DFT results

Crystal	Symmetry	Theory	Result	observed
HfTaC2	R-3m	r2SCAN meta-GGA	density 13.58 g/cm³; energy above competing phases -15 meV/atom; cohesive energy 8.32 eV/atom; states at Fermi level 0.27 per eV per atom	Ta0.5Hf0.5C (alloy, rock salt, Fm-3m): density 13.6 g/cm³ (X-ray diffraction)
Ba3Os4O12	Im-3m	r2SCAN meta-GGA	density 9.08 g/cm³; cohesive energy 5.55 eV/atom; states at Fermi level 0.27 per eV per atom	-
scandium aluminum zirconium selenide (ScAlZrSe5)	C2/m	r2SCAN+rVV10	density 4.50 g/cm³; energy above competing phases 38 meV/atom; cohesive energy 4.91 eV/atom	-
aluminum tin silicide (Al2SnSi2)	P2	r2SCAN meta-GGA	density 3.68 g/cm³; energy above competing phases 82 meV/atom; cohesive energy 3.87 eV/atom; states at Fermi level 0.25 per eV per atom	-
barium iridium oxide (BaIr2O5)	Imma	r2SCANh	density 9.29 g/cm³	-
lanthanum molybdenum nitride (LaMo3N5)	Pma2	r2SCAN meta-GGA	density 7.43 g/cm³; energy above competing phases -10 meV/atom; cohesive energy 5.88 eV/atom; states at Fermi level 0.28 per eV per atom	-
barium bismuth copper fluoride (BaBiCuF7)	P1	r2SCAN meta-GGA	density 6.21 g/cm³; energy above competing phases 19 meV/atom; cohesive energy 4.30 eV/atom	-
LaSbS	P21/m	r2SCAN+rVV10	density 6.17 g/cm³; cohesive energy 5.22 eV/atom; states at Fermi level 0.038 per eV per atom	-
palladium silver silicide (Pd5Ag2Si3)	Cmcm	r2SCAN meta-GGA	density 8.68 g/cm³; energy above competing phases 94 meV/atom; cohesive energy 4.44 eV/atom; states at Fermi level 0.46 per eV per atom	-
cobalt indium aluminum oxide (Co2InAlO6)	P21/c	r2SCAN+U	density 6.31 g/cm³; energy above competing phases 59 meV/atom	-
barium gallium oxide (Ba2GaO3)	P21	r2SCAN meta-GGA	density 5.45 g/cm³; cohesive energy 5.07 eV/atom	-
mercury beryllium selenide (HgBe4Se5)	P3	r2SCAN+rVV10	density 5.45 g/cm³; energy above competing phases 53 meV/atom; cohesive energy 3.73 eV/atom	-